Compound	Symmetry	System	Method	Result
Ba3SrNb2O9	No. 194	+2% (0001) biaxial strain	DFT-PBEsol	E_strain 6.316 meV per atom; half-trace of the in-plane stress tensor (compression negative) 3.236 GPa
In6AlSb7	No. 160	uniaxially strained by +0.75% along [1-100]	DFT-r2SCAN	E_strain 0.377 meV per atom; uniaxial stress (tension positive) 0.476 GPa
RbGeBi	P63mc	+1.8% shear strain between [1-100] and [0001]	DFT-PBEsol	E_strain 0.475 meV per atom; shear stress τ 0.241 GPa
In2O3	Cmc21	+3% biaxial strain in the (001) plane, other dimensions held	DFT-r2SCAN	E_strain 13.64 meV per atom; half-trace of the in-plane stress tensor (compression negative) 3.728 GPa